{"formula": "pristine monoclinic ZrO2(-111)", "case": "C atom (in CF; bonded to F, and to O and Zr of the surface) of reacted CF2 (split into CF (on O and Zr) and F (on Zr)), coverage 0.75 × 10¹⁴ cm⁻²", "xc": "PBEsol ΔSCF on r2SCAN+rVV10 geometries", "remark": "not checked against measurements; other products may be lower; less sure, as electrons probably drifted into a level that the hole pulls down", "ΔE_B(C 1s) relative to C bound to 2 F in CF2(g) [eV]": -4.81}